First-principles data

compound  space group  system  method  result  experiment
body-centered cubic sodium  -  -1.5% isotropic strain within the (111) plane  DFT-PBEsol  ab-plane electron-phonon resistivity at 300 K 3.378 micro-ohm cm; phonon-limited electrical resistivity ρ_c at 300 K 3.585 micro-ohm cm; electron-phonon mass enhancement parameter λ 0.188; electron mean free path at 300 K 40.03 nm  unstrained Na (Im-3m): resistivity 4.35 μΩ cm (273 K), electron–phonon coupling constant 0.16 (empirical, from tunnelling, Tc and specific heat); unstrained Na (bcc, Im-3m): resistivity 4.7 μΩ cm (293 K)
CaMg5P4  P-3m1  +2.4% biaxial strain in the (0001) plane, other dimensions held  PBEsol+D3  E_strained − E_unstrained 11.98 meV per atom; average in-plane stress (tensile positive) 3.702 GPa  -